Task: estimate the HSE06 result for interstitial O in zinc-blende ZnS (F-43m) (with the pure elements as reservoirs) (remark: a lower state may be missing; not checked against measurements).
Answer: defect formation energy at mid-gap 0.51 eV, thermodynamically stable charge state at E_F = E_VBM + E_g/2 0.00 e, formation energy (charge +1, Fermi level at VBM) 0.09 eV, formation energy (charge 0, Fermi level at VBM) 0.51 eV and formation energy (charge -2, Fermi level at VBM) 5.16 eV

Q: What does r2SCAN with HSE06 band edges give for interstitial Cl in Ga3AlP4 (P-43m) (an ordered alloy, with the pure elements as reservoirs) (remark: a lower state may be missing; not checked against measurements)?
A: The defect formation energy at mid-gap is 2.52 eV and the thermodynamically stable charge state at E_F = E_VBM + E_g/2 is 1 e.

Task: estimate the rev-vdW-DF2 with HSE06 band edges result for C on Al's site in InAlP2 (P-4m2) (with the pure elements as reservoirs) (remark: not checked against measurements).
Answer: defect formation energy at mid-gap 5.01 eV and thermodynamically stable charge state at E_F = E_VBM + E_g/2 1 e

Task: estimate the r2SCAN with HSE06 band edges result for Cd on B's site in Al7BN8 (Cm) (an ordered alloy, with the pure elements as reservoirs) (remark: not converged with the cell's size; not checked against measurements).
Answer: defect formation energy at mid-gap 1.38 eV and thermodynamically stable charge state at E_F = E_VBM + E_g/2 -1 e

Task: estimate the rev-vdW-DF2 with HSE06 band edges result for N(As) in Ga7AlAs8 (F-43m, #216) (an ordered alloy, on the 16e site with 1 Al + 3 Ga neighbours at a mean 2.45 Å, with the pure elements as reservoirs) (remark: not checked against measurements).
Answer: defect formation energy at mid-gap 0.52 eV and thermodynamically stable charge state at E_F = E_VBM + E_g/2 0.00 e

Task: estimate the rev-vdW-DF2 with HSE06 band edges result for Nb on Bi's site in BiSbTe3 (P2/m) (an ordered alloy, with the pure elements as reservoirs) (remark: an unsure finite-size correction; not checked against measurements).
Answer: defect formation energy at mid-gap 0.48 eV and thermodynamically stable charge state at E_F = E_VBM + E_g/2 2 e

Q: What does HSE06 give for Nb(Al) in GaAlSb2 (P-4m2, #115) (an ordered alloy, with the pure elements as reservoirs) (remark: a hybrid suits this metal reservoir poorly; not checked against measurements)?
A: The defect formation energy at mid-gap is 2.19 eV, the thermodynamically stable charge state at E_F = E_VBM + E_g/2 is 0.00 e and the formation energy (charge 0, Fermi level at VBM) is 2.19 eV.

Task: estimate the rev-vdW-DF2 with HSE06 band edges result for interstitial Si in Dy2O3 (Ia-3) (with the pure elements as reservoirs) (remark: a lower state may be missing; an unsure finite-size correction; the guest's 4f shell is frozen; not checked against measurements).
Answer: defect formation energy at mid-gap 0.75 eV

Task: estimate the r2SCAN with HSE06 band edges result for Gd on Al's site in YAl3N4 (Cm) (an ordered alloy, on the 2a site with 4 N neighbours at a mean 1.96 Å, with the pure elements as reservoirs) (remark: not converged with the cell's size; the guest's 4f shell is frozen; not checked against measurements).
Answer: defect formation energy at mid-gap -0.08 eV and thermodynamically stable charge state at E_F = E_VBM + E_g/2 0.00 e

Task: estimate the r2SCAN+rVV10 with HSE06 band edges result for Br(Se) in orthorhombic Sb2Se3 (on the 4c site with 3 Sb neighbours at a mean 2.76 Å, with the pure elements as reservoirs) (remark: a lower state may be missing; not checked against measurements).
Answer: defect formation energy at mid-gap -0.39 eV and thermodynamically stable charge state at E_F = E_VBM + E_g/2 1 e

Task: estimate the rev-vdW-DF2 with HSE06 band edges result for Re(Zn) in MgZn7Se8 (F-43m, #216) (an ordered alloy, on the 4b site with 4 Se neighbours at a mean 2.47 Å, with the pure elements as reservoirs) (remark: not checked against measurements).
Answer: defect formation energy at mid-gap 4.42 eV and thermodynamically stable charge state at E_F = E_VBM + E_g/2 1 e

Q: What does r2SCAN with HSE06 band edges give for S(O) in MgAl2O4 spinel (Fd-3m, #227) (with the pure elements as reservoirs) (remark: not checked against measurements)?
A: The defect formation energy at mid-gap is 5.37 eV and the thermodynamically stable charge state at E_F = E_VBM + E_g/2 is 0.00 e.

Task: estimate the HSE06 result for F(i) in WO3 (P21/c, #14) (with the pure elements as reservoirs) (remark: a lower state may be missing; the guest may have taken a host atom's site; not checked against measurements).
Answer: defect formation energy at mid-gap -0.23 eV

Q: What does r2SCAN+rVV10 with HSE06 band edges give for Co(i) in Ge4Se3S (P-1, #2) (an ordered alloy, with the pure elements as reservoirs) (remark: a lower state may be missing; not checked against measurements)?
A: The defect formation energy at mid-gap is 1.00 eV and the thermodynamically stable charge state at E_F = E_VBM + E_g/2 is 1 e.

Q: What does HSE06 give for interstitial Ag in YAG (Y3Al5O12) (Ia-3d) (with the pure elements as reservoirs) (remark: a lower state may be missing; not checked against measurements)?
A: The defect formation energy at mid-gap is 5.69 eV, the thermodynamically stable charge state at E_F = E_VBM + E_g/2 is 1 e, the formation energy (charge +3, Fermi level at VBM) is 0.40 eV, the formation energy (charge +2, Fermi level at VBM) is 1.25 eV and the formation energy (charge +1, Fermi level at VBM) is 2.55 eV.

Q: What does HSE06 give for Sr(Ga) in α-Ga2O3 (with the pure elements as reservoirs) (remark: not checked against measurements)?
A: The defect formation energy at mid-gap is 1.38 eV, the thermodynamically stable charge state at E_F = E_VBM + E_g/2 is -1 e, the formation energy (charge +3, Fermi level at VBM) is 0.01 eV, the formation energy (charge +1, Fermi level at VBM) is 1.45 eV and the formation energy (charge -1, Fermi level at VBM) is 3.70 eV.

Task: estimate the rev-vdW-DF2 with HSE06 band edges result for Pd(Al) in Al2SbAs (P-4m2, #115) (an ordered alloy, with the pure elements as reservoirs) (remark: not checked against measurements).
Answer: defect formation energy at mid-gap 1.60 eV and thermodynamically stable charge state at E_F = E_VBM + E_g/2 0.00 e

Q: What does rev-vdW-DF2 with HSE06 band edges give for Mn(Al) in rhombohedral perovskite LaAlO3 (with the pure elements as reservoirs) (remark: not checked against measurements)?
A: The defect formation energy at mid-gap is 3.29 eV and the thermodynamically stable charge state at E_F = E_VBM + E_g/2 is 1 e.

Q: What does HSE06 give for Ga(Zn) in Zn4SeS3 (P-43m, #215) (an ordered alloy, with the pure elements as reservoirs) (remark: not checked against measurements)?
A: The defect formation energy at mid-gap is 0.40 eV, the thermodynamically stable charge state at E_F = E_VBM + E_g/2 is 1 e and the formation energy (charge +1, Fermi level at VBM) is -1.12 eV.